First-principles data

[r2SCAN+rVV10] Bi1 Sb1 Y2 (R-3m): band center ε_5s − EF of occupied Sb states = -9.26 eV, number of electrons in occupied 5p states per Sb atom = 3.9, band center ε_5p − EF of occupied Sb states = -2.41 eV